First-principles data

Task: estimate the rev-vdW-DF2 result for the iridium (100) surface with adsorbed CH₃ (supercell area of 1.19 nm²).
Answer: mean adsorption energy (per adsorbate, negative for favorable adsorption) at a surface density of 0.8 nm⁻² -2.37 eV, mean adsorption energy (per adsorbate, negative for favorable adsorption) at a surface density of 3.4 nm⁻² -2.39 eV, mean adsorption energy (per adsorbate, negative for favorable adsorption) at a surface density of 5.0 nm⁻² -2.40 eV, mean adsorption energy (per adsorbate, negative for favorable adsorption) at a surface density of 6.7 nm⁻² -2.42 eV, mean adsorption energy (per adsorbate, negative for favorable adsorption) at a surface density of 8.4 nm⁻² -2.28 eV and mean adsorption energy (per adsorbate, negative for favorable adsorption) at a surface density of 10.1 nm⁻² -2.13 eV

Task: estimate the HSE06 ΔSCF on r2SCAN geometries result for an In atom (neighbours O at 2.08, 2.10, 2.11, 2.21 and 2.22 Å; nearest metal In at 3.31 Å; 2.68 Å from the defect) at interstitial H (charge +1; as a hydroxyl; nearest metals In at 2.7 Å, In at 2.7 Å, In at 2.7 Å, In at 3.2 Å and In at 3.8 Å) in In₂O₃ (amorphous) (remark: not checked against measurements; a learned potential made the glass; the structure isn't a minimum in HSE06; without the cell's charged background, about 0.2 eV higher per unit of positive charge).
Answer: core-electron binding energy shift ΔCEBE of In 3d from the In mean in the defect-free film 0.42 eV

Q: What does binary-encounter-Bethe (BEB) theory on Hartree-Fock orbitals with an ωB97M-V threshold give for gaseous Y(NCO)3 (name: tris(isocyanato)yttrium) (remark: not checked against measurements)?
A: The electron-impact total ionization cross section (TICS) at 12 eV is 0.107 Å², the electron-impact total ionization cross section (TICS) at 15 eV is 1.34 Å², the electron-impact total ionization cross section (TICS) at 20 eV is 3.77 Å², the electron-impact total ionization cross section (TICS) at 30 eV is 8.59 Å², the electron-impact total ionization cross section (TICS) at 50 eV is 13.3 Å² and the electron-impact total ionization cross section (TICS) at 70 eV is 15.0 Å².

Q: What does r2SCAN+rVV10 give for the reaction B-N + HBr → B-Br + H-N of one molecule with one B-N bond in amorphous sp²-bonded BN (at one 1.44 Å bond picked as typical, with the attacked B bonded to 3 N, and the leaving N to 3 B at angles of 110° and 119° to the bond) (remark: the glass is a bond-switching model; the highest of 3 saddles)?
A: The change in zero-point energy from the isolated gas molecule and empty glass to the transition state is 0.00 eV.

Q: What does r2SCAN with semicore states give for a Ga atom (bonded to 4 O at 1.81 to 1.96 Å) (the lower in coupling of 2 such) in amorphous GaZnO_x (Ga/Zn = 2/1) (quenched, defect-free, sample ID 4) (remark: such values missed their lab check; a learned potential made the glass)?
A: The ⁷¹Ga QCC (C_Q) is 21.5 MHz.

Task: estimate the RPBE ΔSCF on r2SCAN+rVV10 geometries result for a surface Ni atom (bonded to H and 5 Si, and to Si of the adsorbate; 0.2 Å above the adsorbate-free surface's top heavy atom) beside intact adsorbed SiH3(NMe2) on clean NiSi(010) slab (Miller indices referred to the Pnma cell with b shortest) (adsorbed at a surface density of 0.89 × 10¹⁴ per cm²) (remark: its lab check passed, but had no case like this; the thin slab distorts; the surface is metastable, as it has a lower form; its calibration, in a metal, may not carry over).
Answer: Ni 2p3/2 core-level binding energy relative to EF (calibrated against one experimental peak) 853.25 eV

Q: What does r2SCAN molecular dynamics give for a PKA on the Sb sublattice of Sb₂Te₃ (tetradymite, 140-atom cell, T = 0 K, lattice relaxed with r2SCAN+rVV10, knock-on atom with 6 Te neighbours, launched along [-0.49 -0.51 1 -0.26], 24° from pointing straight at a bonded neighbour, 1.3 Å miss distance from the Te atom 2.9 Å ahead, one MD trajectory, recoil energy 13.1 eV)?
A: The ΔE_pot at 861.74 fs (relative to the pristine crystal) is 6.76 eV and the ΔE_pot at 1289.24 fs (relative to the pristine crystal) is 5.19 eV.

Q: What does r2SCAN on r2SCAN+rVV10 geometries give for a polar o-phase (Pca21) Hf₀.₅Zr₀.₅O₂ (101) film with 8 layers of metal ions and vacuum on both sides (alternating hafnium and zirconium planes, polar along c, oxygen atoms added in peroxide form, 1 for every 37 Å² of each face) (remark: not checked against measurements; includes the effect of the field from its faces' net charge; it may have no barrier to the lower form; only metastable)?
A: The surface excess energy per unit area relative to the parent crystal and gaseous O₂ at 0 K, averaged over both sides is 1.823 J/m^2 and the E_form from bulk monoclinic P21/c and free molecular O₂ at 0 K is 578.1 meV per cation.

Task: estimate the harmonic transition-state theory on optB88-vdW//rev-vdW-DF2 result for HCOOH(ads) → CHOH(ads) + O(ads) on Ru(0001) at a CH₃ precoverage of 5.9 nm⁻² (supercell area of 1.02 nm²) (remark: the same calculation in rev-vdW-DF2 missed its lab check on clean surfaces' barriers; an adsorbed state may be short-lived).
Answer: common logarithm of the rate constant of the back reaction in s⁻¹ per site, at 300 °C and unit coverages 3.6

Q: What does TASK give for interstitial O near the interface of amorphous HfO2 on amorphous InGaZnO4 (0.8 Å into the amorphous InGaZnO4 from interface 2, bonded to 1 Hf + 1 In + 1 O at charge +1, bonded to 1 Ga + 2 Hf at charge -2) (remark: one site in one model; one charge is only metastable; the glass itself may hold the carrier; includes a wider rearrangement of the stack; the defect moves or rebonds away from this site; its depth differs with its charge; the same calculation in HSE06 missed its lab check)?
A: The Et − Ev (0/-1), a-InGaZnO₄ is 2.58 eV.

Task: estimate the LAK on r2SCAN geometries result for a Ga atom (bonded to 4 O at 1.80 to 1.90 Å) in amorphous In-Ga-Zn-O (In:Ga:Zn = 1:1:2) (quenched, defect-free, sample ID 7) (remark: such values missed their lab check; a learned potential made the glass; the sign means little, as η is near 1).
Answer: ⁷¹Ga QCC (C_Q) 13.8 MHz

Task: estimate the r2SCAN+rVV10 result for one Nb atom on free-standing monolayer GaSe with one Se vacancy in the upper face (where it lands from above) (remark: this method missed its lab check).
Answer: z − z_mid, with z_mid the mid-plane of the sheet 2.81 Å

Task: estimate the r2SCAN+rVV10//rev-vdW-DF2 result for the elementary step SiH₃Cl* → SiH₂Cl* + H* on RuSi(110) (CsCl structure, Ru/Si termination) precovered with 13.4 O nm⁻² (supercell area of 0.97 nm²) (remark: the same calculation in rev-vdW-DF2 missed its lab check on clean surfaces' barriers; the surface itself rearranges; the layer rearranges into a lower form than its reference; it may split as it lands; the layer has a lower arrangement that the search missed; counts from the reactant's rearranged layer; may include a further rebuilding of the surface).
Answer: forward activation barrier from the adsorbed reactant 1.55 eV

Q: What does HSE06 + a hydrogenic model with r2SCAN's band mass give for Te on Sb's site in GaAlSb2 (P-4m2) (an ordered alloy) (remark: spin-orbit coupling matters here, and is left out; this method missed its lab check)?
A: The E(0/+1) - E_VBM is 1.08 eV and the E_CBM - E(0/+1) is 0.01 eV.

Q: What does r2SCAN with semicore states give for an O atom (bonded to 1 Ga and 2 Zn at 1.81 to 1.98 Å) in amorphous GaZnO_x (Ga/Zn = 1/5) (quenched, defect-free, sample ID 6) (remark: such values missed their lab check; a learned potential made the glass)?
A: The C_Q (e²qQ/h) of ¹⁷O is 3.89 MHz.

Task: estimate the transition-state theory on r2SCAN+rVV10 result for the reaction Si-O + HBr → Si-Br + H-O of one molecule with one Si-O bond in borophosphosilicate glass with a 3:2:14 molar ratio of boron to phosphorus to silicon (model composition Si₂₈B₆P₄O₇₅) (attack at Si 4-fold coordinated by O, leaving O linked to 1 B and 1 Si with a 140° bond angle, one 1.6 Å bond chosen for low product energy) (remark: not checked against measurements; the glass is a bond-switching model; rough, as the saddle's unstable mode wasn't resolved; no tunnelling or back reaction).
Answer: log10(A/s⁻¹) at 900 °C (ZPE term included in A) 10.9